Simulation summary

formula; symmetry; system; functional; remark; result
beta-silicon nitride; -; Se_N, on the N site with 3 Si neighbours at a mean 1.74 Å, net spin 0 μB at charge -1 and 1 μB at charge -2, in a metastable form at charge -1; HISS; "it has rearranged away from the named sites; one charge is never the lowest (negative U); from an extrapolated curve; such barriers missed their lab check, and real ones can be far lower"; classical thermal barrier for electron capture from the 1D configuration-coordinate model, starting charge state -1 0.04 eV
monoclinic hafnium oxide; P2_1/c; La_Hf-H_i pair, net spin 0 μB at charge 0 and 1 μB at charge -1; r2SCAN; "one charge is never the lowest (negative U); one charge would lose its carrier to a band; from an extrapolated curve; such barriers missed their lab check, and real ones can be far lower"; "classical thermal barrier for electron capture from the 1D configuration-coordinate model, starting charge state 0 0.24 eV; electron capture barrier from Marcus theory (initial charge state 0) 0.25 eV"
silicon-I; -; Ti_i, net spin 3 μB at charge +1 and 2 μB at charge 0; r2SCAN; "this level is far from its measurements; from an extrapolated curve; such barriers missed their lab check, and real ones can be far lower"; classical thermal barrier for electron capture from the 1D configuration-coordinate model, starting charge state +1 0.02 eV
ordered Hf0.5Zr0.5O2; Pc; Pt_Hf, net spin 0 μB at charge -2 and 1 μB at charge -3, in a metastable form at charge -2; HISS; "it has rearranged away from the named sites; one charge is never the lowest (negative U); such barriers missed their lab check, and real ones can be far lower"; "classical thermal barrier for electron capture from the 1D configuration-coordinate model, starting charge state -2 0.01 eV; electron capture barrier from Marcus theory (initial charge state -2) 0.01 eV"
IGZO (InGaZnO4); P2/m; F_i, with its cations ordered, net spin 1 μB at charge 0 and 0 μB at charge -1; DD-r2SCAN; "the carrier changes its orbital on the way; one vibration describes it poorly; such barriers missed their lab check, and real ones can be far lower"; "classical thermal barrier for electron capture from the 1D configuration-coordinate model, starting charge state 0 0.04 eV; electron capture barrier from Marcus theory (initial charge state 0) 0.15 eV; activation barrier for capture of a hole at charge -1, Marcus model 0.00 eV"
bixbyite indium oxide; -; Al_In, on the In site with 6 O neighbours at a mean 2.18 Å, net spin 1 μB at charge +1 and 0 μB at charge 0, in a metastable form at charge +1; HISS; "the host also self-traps holes; from an extrapolated curve; such barriers missed their lab check, and real ones can be far lower"; "ΔE_b for hole capture, q = 0 (classical, from potential energy curves along the configuration coordinate) 0.04 eV; activation barrier for capture of a hole at charge 0, Marcus model 0.05 eV"
wurtzite aluminum nitride; P6_3mc; Y_Al-V_Al pair, net spin 1 μB at charge -2 and 0 μB at charge -3, in a metastable form at charge -3; HISS; "the carrier changes its orbital on the way; such barriers missed their lab check, and real ones can be far lower"; "classical thermal barrier for electron capture from the 1D configuration-coordinate model, starting charge state -2 2.43 eV; electron capture barrier from Marcus theory (initial charge state -2) 0.87 eV; activation barrier for capture of a hole at charge -3, Marcus model 1.00 eV"
wurtzite GaN; P63mc; vacancy of Ga next to interstitial H, net spin 1 μB at charge +1 and 2 μB at charge 0; r2SCAN; "the spin is unsure; may be a broken-symmetry spin state; such barriers missed their lab check, and real ones can be far lower"; "ΔE_b for hole capture, q = 0 (classical, from potential energy curves along the configuration coordinate) 0.04 eV; activation barrier for capture of a hole at charge 0, Marcus model 0.04 eV"
4H-SiC; P63mc; Pd on Si's site, on the hexagonal site of Si, net spin 2 μB at charge 0 and 3 μB at charge -1; r2SCAN; "from an extrapolated curve; such barriers missed their lab check, and real ones can be far lower"; ΔE_b for hole capture, q = -1 (classical, from potential energy curves along the configuration coordinate) 1.12 eV
quartz (silica); P3_221; Au_i, net spin 1 μB at charge 0 and 0 μB at charge -1, in a metastable form at charge -1; DD-r2SCAN; "one charge is never the lowest (negative U); such barriers missed their lab check, and real ones can be far lower"; "classical thermal barrier for electron capture from the 1D configuration-coordinate model, starting charge state 0 0.92 eV; electron capture barrier from Marcus theory (initial charge state 0) 1.05 eV"
diamond-cubic Ge; Fd-3m; vacancy of Ge next to interstitial F, net spin 1 μB at charge 0 and 2 μB at charge -1; r2SCAN; "the spin is unsure; depends on the cell's size; from an extrapolated curve; such barriers missed their lab check, and real ones can be far lower"; classical thermal barrier for electron capture from the 1D configuration-coordinate model, starting charge state 0 0.17 eV
cubic gallium arsenide; -; Pt_Ga, net spin 2 μB at charge +1 and 3 μB at charge 0; r2SCAN; "the spin is unsure; such barriers missed their lab check, and real ones can be far lower"; "classical thermal barrier for electron capture from the 1D configuration-coordinate model, starting charge state +1 1.28 eV; electron capture barrier from Marcus theory (initial charge state +1) 1.93 eV; activation barrier for capture of a hole at charge 0, Marcus model 0.02 eV"
monoclinic gallium oxide; -; Ga_i, net spin 0 μB at charge +3 and 1 μB at charge +2; r2SCAN; "one charge is never the lowest (negative U); from an extrapolated curve; such barriers missed their lab check, and real ones can be far lower"; "classical thermal barrier for electron capture from the 1D configuration-coordinate model, starting charge state +3 0.14 eV; electron capture barrier from Marcus theory (initial charge state +3) 0.17 eV"
zinc-blende SiGe; F-43m; Tc on Si's site, an ordered alloy, net spin 2 μB at charge +1 and 1 μB at charge 0; HSE06; such barriers missed their lab check, and real ones can be far lower; "classical thermal barrier for electron capture from the 1D configuration-coordinate model, starting charge state +1 2.46 eV; ΔE_b for hole capture, q = 0 (classical, from potential energy curves along the configuration coordinate) 0.01 eV; activation barrier for capture of a hole at charge 0, Marcus model 0.01 eV"
monoclinic zirconia; -; Mo_Zr, net spin 2 μB at charge 0 and 3 μB at charge -1; DD-r2SCAN; "the host also self-traps holes; from an extrapolated curve; such barriers missed their lab check, and real ones can be far lower"; ΔE_b for hole capture, q = -1 (classical, from potential energy curves along the configuration coordinate) 2.27 eV
Si2N2O; Cmc21; vacancy of Si, net spin 0 μB at charge 0 and 1 μB at charge -1, in a metastable form at charge -1; DD-r2SCAN; "one charge is never the lowest (negative U); such barriers missed their lab check, and real ones can be far lower"; "classical thermal barrier for electron capture from the 1D configuration-coordinate model, starting charge state 0 1.93 eV; electron capture barrier from Marcus theory (initial charge state 0) 1.69 eV; ΔE_b for hole capture, q = -1 (classical, from potential energy curves along the configuration coordinate) 1.75 eV; activation barrier for capture of a hole at charge -1, Marcus model 1.37 eV"
boron nitride (BN); F-43m; O_N, net spin 0 μB at charge +1 and 1 μB at charge 0; r2SCAN; "one charge is never the lowest (negative U); the carrier changes its orbital on the way; from an extrapolated curve; such barriers missed their lab check, and real ones can be far lower"; "classical thermal barrier for electron capture from the 1D configuration-coordinate model, starting charge state +1 0.13 eV; electron capture barrier from Marcus theory (initial charge state +1) 0.13 eV"
α-alumina; -; Ru_i, net spin 1 μB at charge +3 and 0 μB at charge +2, in a metastable form at charge +2; HSE06; "from an extrapolated curve; such barriers missed their lab check, and real ones can be far lower"; ΔE_b for hole capture, q = +2 (classical, from potential energy curves along the configuration coordinate) 0.39 eV